LuBi2O4I (#123), electrons as charge carriers by r²SCAN + spin-orbit coupling -> thermopower at 900 K for a doping level of 1e+18 cm⁻³ -476 μV K⁻¹, thermopower at 900 K for a doping level of 1e+19 cm⁻³ -282 μV K⁻¹, thermopower at 900 K for a doping level of 1e+20 cm⁻³ -112 μV K⁻¹
C6H12Cl2GeSe2 (Cmc21), holes by r²SCAN + spin-orbit coupling -> thermopower at 900 K for a doping level of 1e+18 cm⁻³ 730 μV K⁻¹, thermopower at 900 K for a doping level of 1e+19 cm⁻³ 531 μV K⁻¹, thermopower at 900 K for a doping level of 1e+20 cm⁻³ 332 μV K⁻¹, thermopower at 900 K for a doping level of 1e+21 cm⁻³ 124 μV K⁻¹